Sr<sub>4</sub>SbAt<sub>5</sub> (C2/m, no. 12) was studied in r²SCAN+rVV10, where its mean Bader charge (Sr) equals 1.47 e, its mean Bader charge (Sb) equals -2.00 e and its mean Bader charge (At) equals -0.78 e. CrCoNi<sub>14</sub> (Amm2, no. 38) was studied in DFT-r2SCAN, where its electrons per atom (filled shells, Cr 3d) equals 5.2, its band centre from the Fermi level (filled shells, Cr 3d) equals -2.00 eV, its electrons per atom (filled shells, Co 3d) equals 7.7, its band centre from the Fermi level (filled shells, Co 3d) equals -2.77 eV, its electrons per atom (filled shells, Ni 3d) equals 8.8 and its band centre from the Fermi level (filled shells, Ni 3d) equals -2.34 eV. Within DFT-r2SCAN, Sr4Pd3Zn (Pmm2) is found to have a permittivity at 633 nm (ε1) of -4.1 and a permittivity at 633 nm (ε2) of 12. Within DFT-r2SCAN, Ag3O2(CO3)2 (P21/c) is found to have a volume of 13.3 Å³ per atom. Within DFT-r2SCAN, Na<sub>2</sub>Li<sub>6</sub>PtO<sub>6</sub> (R-3, no. 148) is found to have a cohesive energy with spin-orbit coupling of 3.96 eV/atom. ScRu2Sn (Fm-3m) was studied in DFT-r2SCAN, where its interband ε2 (0.5 eV) equals 61, its interband ε2 (0.75 eV) equals 31, its interband ε2 (1 eV) equals 19, its interband ε2 (1.25 eV) equals 7.3, its interband ε2 (1.5 eV) equals 8.9 and its interband ε2 (2 eV) equals 20. Within r²SCAN+U, orthorhombic CuTa2O6 (Pmmm) is found to have a magnetic moment of 0.00 μB per atom. Within DFT-r2SCAN, Sr6Pd5O15 (C2) is found to have an elastic constant (C11) of 185 GPa, an elastic constant (C12) of 58.7 GPa, an elastic constant (C13) of 92.8 GPa, an elastic constant (C22) of 140 GPa, an elastic constant (C23) of 71.2 GPa and an elastic constant (C33) of 135 GPa. La2PtGa3 (Fmmm) was studied in DFT-r2SCAN, where its electrons per atom (filled shells, Ga 4s) equals 1.1, its band centre from the Fermi level (filled shells, Ga 4s) equals -6.48 eV, its electrons per atom (filled shells, Ga 4p) equals 2.2 and its band centre from the Fermi level (filled shells, Ga 4p) equals -2.24 eV. La3Ni4Si4 (Immm) was studied in DFT-r2SCAN, where its formation energy equals -0.76 eV per atom. Within r²SCAN+U shifted to the HSE06 gap, MgFeTi(PO<sub>4</sub>)<sub>3</sub> (R3c, no. 161) is found to have an onset of direct absorption at 1 per μm of 4.33 eV, a computed onset above band gap of 0.20 eV, an onset of direct absorption at 10 per μm of 4.42 eV, a direct absorption at 589 nm of 0.00 per μm and an efficiency of an ideal solar cell 0.5 μm thick by direct absorption of 0.0 %. SrGa<sub>2</sub>Si<sub>2</sub>O<sub>8</sub> feldspar was studied in r²SCAN shifted to the HSE06 gap, where its onset of direct absorption at 1 per μm equals 6.57 eV, its computed onset above band gap equals 0.71 eV, its onset of direct absorption at 10 per μm equals 7.20 eV, its direct absorption at 589 nm equals 0.00 per μm and its efficiency of an ideal solar cell 0.5 μm thick by direct absorption equals 0.0 %. Within DFT-HSE06, Li<sub>4</sub>PdCrO<sub>6</sub> (C2, no. 5) is found to have a computed least direct gap of 2.44 eV. Within DFT-r2SCAN, Ca2NiAu3Ga4 (P-4m2) is found to have a shear modulus of 22.6 GPa, a Young's modulus of 62.4 GPa, a Poisson ratio of 0.38, a density of 8.70 g/cm³, a hydrostatic bulk modulus of 85.4 GPa and a universal anisotropy index of 0.17. Within r²SCAN+U, FeInVF<sub>6</sub> (C2, no. 5) is found to have a magnetic moment of 0.00 μB per atom. C<sub>14</sub>H<sub>14</sub>CdN<sub>4</sub>O<sub>4</sub> (Iba2, no. 45) was studied in r²SCAN+rVV10, where its mean Bader charge (Cd) equals 1.35 e, its mean Bader charge (C) equals 0.24 e, its mean Bader charge (O) equals -1.00 e, its mean Bader charge (N) equals -1.00 e and its mean Bader charge (H) equals 0.23 e.